clean ruthenium (0001) surface, HfI4 adsorbed on a full inhibitor layer of pyridine (bound by pyridine → pyridine*; 2.5 per nm²), less one molecule per cell,, cell footprint 1.57 nm² by r²SCAN+rVV10 (remark: not checked against measurements; the inhibitors move aside, over an unknown barrier) => molecular adsorption energy (negative if bound) -4.04 eV
fluorinated monoclinic HfO2(-111) surface at a F coverage of 18.3 nm⁻², ligand transfer F* + AlH(CH3)2 → H* + AlF(CH3)2, which hands H to a top Hf atom (originally bonded to 5 F and 3 O), simulation cell with a 1.31 nm² cross-section parallel to the surface by transition-state theory on RPBE//r²SCAN+rVV10 (remark: r2SCAN+rVV10 missed its lab check on barriers; a lower path may exist; other bonds change too; the products lie above the transition state; the starting site has a lower form; the surface is metastable, as it has a lower form) => log10 of the rate in s⁻¹ at which a free site reacts over the barrier with the gas at 1 Torr, 350 °C -5.6, log10 of the surface reaction rate constant in s⁻¹ at 150 °C, from the adsorbed state -0.6, log10 of the surface reaction rate constant in s⁻¹ at 250 °C, from the adsorbed state 2.0, log10 of the surface reaction rate constant in s⁻¹ at 350 °C, from the adsorbed state 3.7
amorphous SiO2 surface bearing 4.1 OH groups per nm², reaction O-H* + Ru(EtCp)(NC4H4) → O-Ru(EtCp)* + pyrrole (Ru(EtCp)(NC4H4) = (ethylcyclopentadienyl)(pyrrolyl)ruthenium) at a full inhibitor layer of bis(dimethylamino)dimethylsilane (bound by SiMe2(NMe2)2 + H* → SiC4H12N* + C2H7N; 2.1 per nm²), 1.45 nm² supercell, gas pressure 10 Pa by transition-state theory on optB88-vdW//r²SCAN+rVV10 (remark: not checked against measurements; no saddle was found; one patch of a glass that a learned potential made; the products lie above the transition state; the slab has a lower form; with estimated vibrations) => log10 of the reaction probability at 250 °C -10.0
gaseous BiBr, name: bismuth monobromide by ωB97X-D3(BJ) => bismuth–bromine distance 2.552 Å
gaseous NiI, name: nickel monoiodide by PBE0-D3(BJ)//ωB97X-D3(BJ) (remark: not checked against measurements; the double hybrid and the other functionals disagree; a ground state's spin is unsure) => electron affinity (adiabatic) 1.44 eV
adsorbate-free InN(10-10), reaction Ga (adatom) + In (top layer) → Ga (top layer) + In (adatom) (incorporation of an adatom), cell cross-section 1.61 nm² parallel to the surface by HSE06-D3(BJ)//r²SCAN+rVV10 (remark: not checked against measurements; its electronic state is in doubt) => energy change on incorporation (negative if favorable) -1.18 eV
LaCl3(10-10) facet, reaction La* + 3 Cl* + 2 Hhfac(g) → La vacancy + LaCl(hfac)2(g) + 2 HCl(g) at a top La atom (originally bonded to 8 Cl), simulation cell with a 1.96 nm² cross-section parallel to the surface by RPBE//r²SCAN+rVV10 (remark: r2SCAN+rVV10 missed its lab check on which materials etch) => ΔE_overall per atom removed 1.53 eV
gas-phase ligand exchange Pt(MeCp)(CH3)3 + BCl3 → Pt(MeCp)(CH3)2Cl + BCl2CH3 by ωB97M-V//ωB97X-D3(BJ) => transmission coefficient κ (Eckart tunneling, highest TS, 100 °C) 1, transmission coefficient κ (Eckart tunneling, highest TS, 200 °C) 1, transmission coefficient κ (Eckart tunneling, highest TS, 300 °C) 1, transmission coefficient κ (Eckart tunneling, highest TS, 400 °C) 1